First-principles data

body-centered tetragonal In, -2% [001] uniaxial strain by DFT-LDA → resistivity times mean free path, ρλ (in the basal plane) 7.256 10⁻¹⁶ Ω m², resistivity times mean free path, ρλ (along c) 7.003 10⁻¹⁶ Ω m²
OS2Sr3 (P-3m1) by HSE06 hybrid DFT → volume 23.7 Å³/atom
Cu2SnTe3 (Imm2), +1.6% biaxial strain parallel to (001) by GGA-PBEsol → density of states within about 0.2 eV of the Fermi level 0.152 states/eV per atom, energy relative to the unstrained cell 2.621 meV/atom, mean in-plane stress, positive in tension 0.922 GPa
AlB2-type MgB2 (P6/mmm), +4.5% shear strain between [1-100] and [11-20] by DFT-LDA (remark: without LO-TO splitting) → highest zone-center phonon 708 cm-1
Cs2F5Mo (P4/mmm), -1.5% biaxial strain parallel to (001) by PET-OMat-S (machine-learned potential) (remark: not the ground state) → volume 24.0 Å³/atom
Mg2STe (R-3m) by HSE06 hybrid DFT → calculated band gap 1.03 eV
AlAs2Ga2N (Cm) by PET-OMat-S (machine-learned potential) → lowest optical phonon at the zone centre (negative if imaginary) 83.50 cm⁻¹
Na4Zn (I4/mmm) by HSE06 hybrid DFT → bulk modulus 9 GPa